| Compound | Space group | Functional | Remark | Formation energy [eV/atom] |
|---|---|---|---|---|
| BaTa2O6 | P4/mmm, #123 | rev-vdW-DF2 | doubtful: it includes the strain energy of another functional's geometry | -3.18 |